First-principles data

vdW-DF2 gives gamma′-Ni3Al (space group Pm-3m, No. 221) (uniaxially strained by +2% along [001]) a softest optical mode frequency at q = 0 (negative if unstable) of 166.1 cm^-1.

DFT (r2SCAN) predicts that trigonal La3LuO6 (space group P3m1, No. 156) has a static dielectric constant κ of 24.3.

HSEsol predicts that tetragonal K3O4Cl (space group I4/mmm, No. 139) has a softest optical mode frequency at q = 0 (negative if unstable) of 28.68 cm^-1.

r2SCAN+D3(BJ) predicts that R-Nb2O5 (space group C2/m, No. 12) has a direction-averaged optical dielectric constant of 4.718 and a mean long-wavelength refractive index of 2.172. When Nb2O5 (B, C2/c) is measured, the refractive index is 2.64 (at 632.8 nm).

r2SCAN+SOC gives orthorhombic Ti4C3N (space group Cmmm, No. 65) an E_f of -1.31 eV per atom.

DFT (r2SCAN) predicts that YSc3C2Se2 (space group P3m1) has a mean atomic volume of 17.3 Å^3/atom.

PET-MAD-S 1.6 (machine-learned potential) gives orthorhombic ordered Cs0.5Rb0.5Mg0.5Cd0.5P (space group Pmm2, No. 25) a mean atomic volume of 28.3 Å^3/atom.

WC gives MoRuNiAl (space group F-43m) (on the lattice of TiRuNiAl) a density of electronic states g(E) within roughly 0.2 eV on either side of the Fermi level of 1.263 states/eV per atom, a Fermi velocity averaged over the Fermi surface of 2.090 10⁵ m/s, a spin polarization around the Fermi energy of -21.39 % and a largest on-site spin moment of 0.351 Bohr magnetons.

DFT-LDA gives tetragonal BeScAlSe4 (space group I-4, No. 82) an E_f of -0.98 eV per atom.

PET-OMat-S (machine-learned potential) predicts that stannite Cu2MnSnS4 (+1.5% biaxial strain parallel to (110), zero out-of-plane strain) (remark: without LO-TO splitting) has a highest-frequency Γ mode without LO–TO splitting of 303 cm^-1.

r2SCAN+D3(BJ) gives monoclinic ordered Ga0.5Al0.5P (space group C2/m, No. 12) (under 2 GPa) (remark: doubtful) a static dielectric constant κ of 11.3.

hybrid DFT (HSE06) predicts that orthorhombic InAl2As3 (space group Imm2, No. 44) has a calculated Eg (direct) of 1.919 eV.

hybrid DFT (HSE06) predicts that tetragonal BaLaV2O5 (space group P4/mmm, No. 123) has a net magnetic moment μ of 0.55 μB per atom.

optB88-vdW gives hexagonal Sc2Sn (space group P63/mmc, No. 194) an E_f of -0.58 eV per atom.

DFT (r2SCAN) gives Pd3In2 (space group I4/mmm) an E_f of -0.55 eV per atom.

GFN1-xTB (tight binding) gives Ga4PAs2Sb (space group I-4) a mean atomic volume of 24.7 Å^3/atom.

optB88-vdW predicts that tetragonal BaZn4GeSi2 (space group P4/mmm, No. 123) has a calculated band gap Eg of 0.00 eV.

rigid-ion Morse (force field) predicts that delafossite ScCuO2 (space group R-3m, No. 166) (-2.4% [1-100] uniaxial strain, lateral dimensions fixed) has an energy relative to the unstrained structure of 5.363 meV per atom and a uniaxial stress (tension positive) of -5.720 GPa.

r2SCAN+rVV10 predicts that monoclinic Ga3PAsSb (space group Cm, No. 8) (remark: doubtful: it includes the strain energy of another functional's geometry) has an E_f of -0.35 eV per atom.

hybrid DFT (HSE06) gives orthorhombic ordered Sn0.1Si0.9 (space group Imm2, No. 44) an E_f of 0.05 eV per atom.

PET-OMAD-S (machine-learned potential) gives rhombohedral Ba3Cd3SbAs2H3 (space group R3, No. 146) a mean atomic volume of 23.3 Å^3/atom.

MVS gives yavapaiite-type BaGeP2O8 (space group C2/m) a calculated band gap Eg of 5.86 eV.

r2SCAN+rVV10 gives orthorhombic CoPt3O6 (space group Cmmm, No. 65) (remark: not the ground state) a largest on-site spin moment of 2.663 Bohr magnetons.

DFT-LDA gives cubic HfRhNiSn (space group F-43m, No. 216) a mean atomic volume of 15.5 Å^3/atom.